Simulation summary

hybrid DFT (HSE06) run on Sn2InPd3 in P6_3/mmc (remark: doubtful: it includes the strain energy of another functional's geometry) finished: energy relative to the P6/mmm order with 60% unlike pairs = 65.79 meV/atom
HSEsol run on GaRu3Ge2 in P6/mmm, ordering with P6/mmm symmetry, 30% of pairs unlike (remark: doubtful: it includes the strain energy of another functional's geometry) finished: energy relative to the P6/mmm order with 60% unlike pairs = 103.1 meV/atom